According to r2SCAN, ScTaAg (P4/nmm) has a scandium electric field gradient (V<sub>zz</sub>) of -1.09 ×10²¹ V/m², an EFG asymmetry parameter η at the Sc site of 0.00, a magnitude of the Sc quadrupole coupling constant of 5.82 MHz, a highest nuclear quadrupole resonance frequency of scandium of 1.25 MHz, a tantalum electric field gradient (V<sub>zz</sub>) of 19.6 ×10²¹ V/m² and an EFG asymmetry parameter η at the Ta site of 0.00.
At the r2SCAN+rVV10 level, C<sub>8</sub>H<sub>5</sub>KO<sub>4</sub> (Pca2<sub>1</sub>) shows a potassium electric field gradient (V<sub>zz</sub>) of 1.48 ×10²¹ V/m², an EFG asymmetry parameter η at the K site of 0.32, a magnitude of the K quadrupole coupling constant of 2.15 MHz and a highest nuclear quadrupole resonance frequency of potassium of 1.10 MHz.